Bi$_{4}$As$_{2}$Se$_{3}$ (space group P$\bar{3}$m1) / r²SCAN+D3(BJ) / CBM effective mass 0.11 mₑ
HfMo2Si3C6 (space group P3m1) / hybrid DFT (HSE06) / computed band gap 0.00 eV
Co-Au-Cu-Bi compound CoAuCuBi$_{3}$ (space group P$\bar{3}$m1) / HLE17 / computed band gap 0.00 eV
Ti3Co2Al3 (space group P-62m) / DFT-PBEsol / cell volume per atom 14.3 Å3/atom
strontium bismuth tantalum oxide Sr$_{2}$BiTaO$_{6}$ (space group Fm$\bar{3}$m) / MS0 / directional harmonic mean hole mass ⟨1/m$_{h}$*⟩⁻¹ 0.332 mₑ
SnSi$_{6}$C$_{3}$Ge$_{4}$ (space group R3m) / SCAN / density of states within about 0.4 eV of the Fermi energy 0.084 states/eV per atom
Nb-Mo compound Nb$_{4}$Mo (space group R$\bar{3}$m) / PET-OMat-S (machine-learned potential) / cell volume per atom 17.7 Å3/atom
PdSiSe$_{3}$ (space group C2/m) / r²SCAN+rVV10 / length of lattice vector a 14.63 Å / cell length b 3.581 Å / lattice parameter c 9.490 Å / density 5.152 g/cc / average nearest-neighbor distance 2.322 Å / β (conventional cell) 105.6 deg
Hg$_{2}$STe (space group I$\bar{4}$2d) / PET-MAD-S 1.6+D3(BJ) (machine-learned potential) / C$_{44}$ 20.03 GPa / Poisson's ratio from the Hill-averaged bulk and shear moduli 0.388 / longitudinal wave velocity of the polycrystalline aggregate 2.891 km s⁻¹ / polycrystalline shear wave velocity 1.239 km s⁻¹ / Debye temperature Θ$_{D}$ from the average sound velocity 134.2 K
Mn-Rh-Ga compound MnRh$_{3}$Ga$_{2}$ (space group P$\bar{3}$m1), 90° magnetic spiral / DFT-PBEsol / maximum site-projected spin moment 3.575 μB
CdAgNaSeS (space group P3m1) / vdW-DF2 / cell volume per atom 25.8 Å3/atom
PuAl3 (space group Pm-3m) / HSE12s (remark: not the ground state; doubtful) / density of states within about 0.2 eV of the Fermi energy 0.929 states/eV per atom / spin polarization ratio near the Fermi energy 59.99 % / maximum site-projected spin moment 4.743 μB
Al$_{4}$PtNiIr$_{4}$Mn$_{2}$Ti$_{4}$ (space group I$\bar{4}$2m), cell parameters taken from Hf$_{4}$Mn$_{2}$Ir$_{4}$NiPtAl$_{4}$ / hybrid DFT (HSE06) / computed band gap 0.00 eV
niobium vanadium telluride Nb$_{3}$V$_{2}$Te$_{4}$ (space group Cm), cell parameters taken from Ta$_{2}$Nb$_{3}$Te$_{4}$ / DFT-PBEsol / average nearest-neighbor distance 2.746 Å / average V-site bond length (7 nearest neighbors) 2.782 Å
TaNi2B4 (space group Immm), at 3 GPa / PBEsol+DMFT / computed band gap 0.00 eV
titanium indium fluoride TiInF$_{6}$ (space group R$\bar{3}$m) / DFT-PBEsol (remark: doubtful) / density of states within about 0.2 eV of the Fermi energy 0.316 states/eV per atom / maximum site-projected spin moment 0.216 μB